According to DFT (r2SCAN), the Ag2Cu7(100) surface (C2/m) (thickness t = 20.8 Å) has a density of states within about 0.2 eV of the Fermi level of 0.274 states/eV per atom. At the hybrid DFT (HSE06) level, the (110) surface of Au2CuSn3 (Cmcm) (8.3 Å film) shows a density of states within about 0.2 eV of the Fermi level of 0.377 states/eV per atom. According to DFT-PBEsol, a (10-10) film of PdAuSb2 (about 15 Å thick, with As for the outermost Sb) has a density of states within about 0.2 eV of the Fermi level of 0.462 states/eV per atom. At the r²SCAN+rVV10 level, the NiYZn3(100) surface (P21/m) (thickness t = 12.1 Å) shows a density of states within about 0.2 eV of the Fermi level of 0.582 states/eV per atom. At the hybrid DFT (HSE06) level, the Ag2LaY(110) surface (Fm-3m) (thickness t = 7.8 Å) (remark: doubtful) shows a density of states within about 0.2 eV of the Fermi level of 0.840 states/eV per atom. At the vdW-DF2 level, the (11-20) surface of hcp Sn (P63/mmc) (8.4 Å film) (remark: doubtful) shows a density of states within about 0.2 eV of the Fermi level of 0.511 states/eV per atom. According to SOGGA, a thin (010)-oriented layer of Mo2Nb3W (thickness ≈ 8 Å, indexed as {100} in the underlying tetragonal cell, Re substituted for the outermost Mo) has a density of states within about 0.2 eV of the Fermi level of 1.094 states/eV per atom. According to DFT (LDA), the (10-10) surface of Mg3IrCu2 (P-3m1) (3.8 Å film) (remark: doubtful) has a density of states within about 0.2 eV of the Fermi level of 0.317 states/eV per atom. At the DFT (r2SCAN) level, the (001) surface of Nb2V2C3 (C2/m) (5.0 Å film) shows a density of states within about 0.2 eV of the Fermi level of 0.581 states/eV per atom. According to DFT (r2SCAN), the BaSiSnSrZn2(11-20) surface (P3m1) (thickness t = 6.7 Å) has a density of states within about 0.2 eV of the Fermi level of 0.422 states/eV per atom. According to HISS, Cu3Ni2Pt (P-6m2) has a density of states within about 0.2 eV of the Fermi level of 0.400 states/eV per atom. According to DFT (r2SCAN), the (100) surface of CaIrSn (P4/nmm) (4.4 Å film) has a density of states within about 0.2 eV of the Fermi level of 0.826 states/eV per atom. According to DFT-PBEsol, the Al3Pd4Ti(11-20) surface (R-3m) (thickness t = 10.9 Å) has a density of states within about 0.2 eV of the Fermi level of 0.607 states/eV per atom. According to BEEF-vdW, the AgCuLa2(100) surface (Pmn21) (thickness t = 9.4 Å) has a density of states within about 0.2 eV of the Fermi level of 1.186 states/eV per atom. According to HISS, CuHfZr2 (P4/mmm) has a density of states within about 0.2 eV of the Fermi level of 0.560 states/eV per atom and a mean Fermi velocity of 3.227 10⁵ m/s. According to optB86b-vdW, the BiRhSr(010) surface (P21/m) (thickness t = 11.3 Å) has a density of states within about 0.2 eV of the Fermi level of 0.679 states/eV per atom. According to DFT-PBEsol, the Fe3Ni6Pd(100) surface (P21/m) (thickness t = 12.6 Å) has a density of states within about 0.2 eV of the Fermi level of 1.008 states/eV per atom, a spin polarisation near the Fermi level of -70.64 % and a largest spin moment on one atom of 2.962 μB. According to HISS, the (110) surface of Fe2Ir5Ni2 (C2/m) (10.6 Å film) (remark: not the ground state) has a density of states within about 0.2 eV of the Fermi level of 0.356 states/eV per atom, a spin polarisation near the Fermi level of -21.87 % and a largest spin moment on one atom of 3.556 μB. According to hybrid DFT (HSE06), the Si3VW4(100) surface (I4/mcm) (thickness t = 9.6 Å) has a density of states within about 0.2 eV of the Fermi level of 0.506 states/eV per atom. At the DFT (LDA) level, the (110) surface of Au2Ag7Ga2 (C2/m) (4.6 Å film) shows a density of states within about 0.2 eV of the Fermi level of 0.323 states/eV per atom. According to DFT-PBEsol, the Co4NiPd(11-20) surface (P-6m2) (thickness t = 5.1 Å) has a density of states within about 0.2 eV of the Fermi level of 1.157 states/eV per atom and a largest spin moment on one atom of 1.958 μB. At the DFT-PBEsol level, the CCrNZr(11-20) surface (R3m) (thickness t = 7.9 Å) (remark: not the ground state; doubtful) shows a density of states within about 0.2 eV of the Fermi level of 0.488 states/eV per atom, a spin polarisation near the Fermi level of 5.62 % and a largest spin moment on one atom of 1.503 μB. According to DFT-PBEsol, the (001) surface of ZrCuGe (Pnma) (7.3 Å film) has a density of states within about 0.2 eV of the Fermi level of 0.826 states/eV per atom. At the r²SCAN+SOC level, the IrPt(100) surface (P4/nmm) (thickness t = 6.8 Å) shows a density of states within about 0.2 eV of the Fermi level of 1.387 states/eV per atom. At the rev-vdW-DF2 level, a thin (100)-oriented layer of Al2Ba3Sn2 (roughly 11 Å in thickness, outermost Al sites occupied by Ga) shows a density of states within about 0.2 eV of the Fermi level of 0.919 states/eV per atom. At the DFT (r2SCAN) level, the AuIn(10-10) surface (P63/mmc) (thickness t = 7.4 Å) (remark: doubtful) shows a density of states within about 0.2 eV of the Fermi level of 0.470 states/eV per atom. At the mBEEF level, the PtSeTe(010) surface (P21/m) (thickness t = 7.8 Å) shows a density of states within about 0.2 eV of the Fermi level of 0.576 states/eV per atom. At the DFT (r2SCAN) level, the GeRu2SiY(100) surface (I4mm) (thickness t = 8.3 Å) shows a density of states within about 0.2 eV of the Fermi level of 0.719 states/eV per atom. According to DFT (r2SCAN), the D019 trinickel aluminide(0001) surface (thickness t = 8.1 Å) has a density of states within about 0.2 eV of the Fermi level of 0.867 states/eV per atom, a spin polarisation near the Fermi level of -62.16 % and a largest spin moment on one atom of 0.416 μB. According to hybrid DFT (HSE06), the AlGa2Hf2(100) surface (Fdd2) (thickness t = 4.7 Å) has a density of states within about 0.2 eV of the Fermi level of 0.440 states/eV per atom. According to DFT-PBEsol, the AlO4Sr2(001) surface (I4/mmm) (thickness t = 6.2 Å) has a density of states within about 0.2 eV of the Fermi level of 1.085 states/eV per atom. According to DFT (LDA), the Nb2Pd(100) surface (I4/mcm) (thickness t = 12.6 Å) has a density of states within about 0.2 eV of the Fermi level of 1.124 states/eV per atom.